| Compound | Case | Method | Integrated spin density summed over all Hf sites [electrons] | Integrated spin density summed over all O sites [electrons] | Integrated spin density summed over all W sites [electrons] | Integrated spin density summed over all Zr sites [electrons] |
|---|---|---|---|---|---|---|
| m-hafnia | tungsten-zirconium pair (W_Hf–Zr_Hf), charge state 0, total spin 1, approximate point group C1 | DFT-HSE06 | 0.05 | 0.42 | 1.52 | 0.01 |